First-principles data

HSE (33% exact exchange) defect energies with PBEsol corrections in mass action gives GaAs with 10^17.4 beryllium dopant atoms per cubic centimetre, synthesized at 600 °C with the anion share set to 0.5 (remark: an upper limit) a log₁₀(compensating charge density/cm⁻³) of 12.